Calculated properties

r²SCAN+rVV10 predicts that tetragonal bismuth ferrite (BiFeO3) (P4mm) has a magnetic moment per atom of 0.00 μB per atom. In the lab, BiFeO3 (perovskite) shows a saturation moment per atom of 0.01 μB (in a saturating field, 5 K, weak ferromagnetism of canted antiferromagnet, epitaxial film, SQUID magnetometry).
r2SCAN gives rhombohedral LiY2CuSe4 (R3m) a magnetic moment per atom of 0.00 μB per atom.
PBE gives monoclinic Cs3YH6 (P21/c) a magnetic moment per atom of 0.00 μB per atom.
r2SCAN gives tetragonal Pt5IrO8 (P-4m2) (remark: the magnetic order is undecided) a magnetic moment per atom of 0.07 μB per atom.
r²SCAN+rVV10 gives monoclinic Cs4SnF6 (C2) a magnetic moment per atom of 0.00 μB per atom.
r2SCAN predicts that rhombohedral LiTaS2 (R3m) has a magnetic moment per atom of 0.00 μB per atom.
r²SCAN+rVV10 predicts that rhombohedral Pb3Bi2Te2Se4 (R-3m) has a magnetic moment per atom of 0.00 μB per atom.
r2SCAN predicts that tetragonal CsCuC2 (P42/mmc) has a magnetic moment per atom of 0.00 μB per atom.
r²SCAN+rVV10 gives triclinic NiBrCl2 (P-1) (remark: the magnetic order is undecided) a magnetic moment per atom of 0.50 μB per atom.
r2SCAN gives tetragonal Na2Tl5Bi (I4/mmm) a magnetic moment per atom of 0.00 μB per atom.
r2SCAN predicts that cubic cobalt(II) sulfide (CoS) (F-43m) has a magnetic moment per atom of 0.00 μB per atom.
PBE predicts that U2ReH6 (Fm-3m) has a magnetic moment per atom of 0.75 μB per atom.